DFT results

[ωB97M-V//r²SCAN+rVV10] amorphous Si3N4 with 4.3 NH2 and 4.3 NH per nm², reaction Mo(CO)6 → Mo(CO)5* + CO at a full inhibitor layer of butanoic acid (bound by nPrCOOH + NH2* → C4H7O2* + NH3; 4.3 per nm²), less one molecule per cell,, 1.16 nm² cell (remark: not checked against measurements; its edge-sharing tetrahedra may be unusually reactive; one patch of a glass that a learned potential made; the slab has a lower form): ΔE, separated reactants → adsorbed products = 0.73 eV
[ωB97M-V//ωB97X-D3(BJ)] the gas-phase dissociative ionization e⁻ + ScCl3(AsH3) → ScCl3⁺ + AsH3 + 2 e⁻ (remark: not checked against measurements): thermodynamic threshold (T = 0 K) = 11.70 eV
[HSE06 (partly with r²SCAN force constants) + T-matrix and Boltzmann transport] C (Fd-3m), interstitial As, charge +1, 2 unpaired electrons, no free-carrier scattering, 1e20 defects/cm³ (remark: the same calculation in r2SCAN missed its lab check on dopants that give free carriers; leaves out scattering by the defect's spin or reorientation; from a small supercell, whose images affect the defect strongly): lattice thermal conductivity κL at 300 K with the defect modeled as a massless force-constant perturbation = 544 W/(m K)
[optB88-vdW//rev-vdW-DF2] reaction Hf(HN(CH3)2)(N(CH3)2)(NH)* → Hf(N(CH3)2)(NH)* + HN(CH3)2* on Hf/N-terminated HfN(100) (remark: the same calculation in rev-vdW-DF2 missed its lab check; the program warned about an electronic state): forward activation barrier from the adsorbed reactant = 0.77 eV